1. C10H6O6 (C2/c), at 3 GPa: r2SCAN+D4 calculated band gap 2.31 eV
2. Ga2S3 (Cm): DFT-PBEsol calculated band gap 1.44 eV [observed: Ga2S3 (Cc): band gap = 3.2 eV]